HSE12s predicts that GeI2SiTe2 in P-1 (remark: doubtful: it includes the strain energy of another functional's geometry) has a ΔE_mix vs. C2/m SiTeI and C2/m GeTeI of -0.672 meV per atom.